DFT results

triclinic cesium lithium titanium oxide Cs2Li2TiO4 in P-1, triclinic, valence-band holes
functional: r2SCAN + spin-orbit coupling
remark: The holes are so heavy that they may hop rather than move in bands, which the calculation assumes
Seebeck coefficient at 600 K (doping 1e+18 per cm³): 779 μV/K
Seebeck coefficient at 600 K (doping 1e+19 per cm³): 581 μV/K
Seebeck coefficient at 600 K (doping 1e+20 per cm³): 383 μV/K
Seebeck coefficient at 600 K (doping 1e+21 per cm³): 185 μV/K

monoclinic Re2Th2Si2C in C2/m, monoclinic, valence-band holes
functional: HSE06 + spin-orbit coupling
Seebeck coefficient at 600 K (doping 1e+18 per cm³): -17 μV/K
Seebeck coefficient at 600 K (doping 1e+19 per cm³): -16 μV/K
Seebeck coefficient at 600 K (doping 1e+20 per cm³): -10 μV/K
Seebeck coefficient at 600 K (doping 1e+21 per cm³): 42 μV/K

monoclinic ScLaGeO5 in C2/c, monoclinic, free carriers (electrons)
functional: HSE06 + spin-orbit coupling
Seebeck coefficient at 600 K (doping 1e+18 per cm³): -488 μV/K
Seebeck coefficient at 600 K (doping 1e+19 per cm³): -293 μV/K
Seebeck coefficient at 600 K (doping 1e+20 per cm³): -121 μV/K

tetragonal Al2GeO in I-42d, tetragonal, valence-band holes
functional: HSE06 + spin-orbit coupling
Seebeck coefficient at 600 K (doping 1e+18 per cm³): 11 μV/K
Seebeck coefficient at 600 K (doping 1e+19 per cm³): 14 μV/K
Seebeck coefficient at 600 K (doping 1e+20 per cm³): 38 μV/K
Seebeck coefficient at 600 K (doping 1e+21 per cm³): 52 μV/K

BeSiP2 in I-42d, electrons
functional: r2SCAN + spin-orbit coupling
Seebeck coefficient at 600 K (doping 1e+18 per cm³): -586 μV/K
Seebeck coefficient at 600 K (doping 1e+19 per cm³): -389 μV/K
Seebeck coefficient at 600 K (doping 1e+20 per cm³): -200 μV/K
Seebeck coefficient at 600 K (doping 1e+21 per cm³): -72 μV/K

Pb3Ga3Ge2SbO14 in P321, holes
functional: r2SCAN + spin-orbit coupling
Seebeck coefficient at 600 K (doping 1e+18 per cm³): 699 μV/K
Seebeck coefficient at 600 K (doping 1e+19 per cm³): 500 μV/K
Seebeck coefficient at 600 K (doping 1e+20 per cm³): 303 μV/K
Seebeck coefficient at 600 K (doping 1e+21 per cm³): 115 μV/K

tetragonal beryllium zinc tin arsenide BeZnSn2As4 in I-42m, tetragonal, valence-band holes
functional: r2SCAN + spin-orbit coupling
remark: The undoped crystal's own electrons and holes change the coefficient by 10 μV/K or more up to 10¹⁸ per cm³ at 600 K and up to 10¹⁹ at 900 K, and the second set's often at heavier doping and lower temperature too. Those values, of which some even have their sign reversed, hang on the gap, and on giving electrons and holes the same relaxation time. r2SCAN usually makes a gap too narrow. HSE06 gives these bands a gap of 0.73 eV
Seebeck coefficient at 600 K (doping 1e+18 per cm³): 307 μV/K
Seebeck coefficient at 600 K (doping 1e+19 per cm³): 317 μV/K
Seebeck coefficient at 600 K (doping 1e+20 per cm³): 171 μV/K
Seebeck coefficient at 600 K (doping 1e+21 per cm³): 75 μV/K

C4H14O6P2Sn in P21/c, holes
functional: HSE06 + spin-orbit coupling
remark: The holes are so heavy that they may hop rather than move in bands, which the calculation assumes
Seebeck coefficient at 600 K (doping 1e+18 per cm³): 757 μV/K
Seebeck coefficient at 600 K (doping 1e+19 per cm³): 559 μV/K
Seebeck coefficient at 600 K (doping 1e+20 per cm³): 360 μV/K
Seebeck coefficient at 600 K (doping 1e+21 per cm³): 157 μV/K